Calculated properties

When ordered Zn0.4Cd0.6Se0.2Te0.8 in P1, no. 1 is calculated with GGA-PBEsol, the mean atomic volume is 30.3 A^3/atom.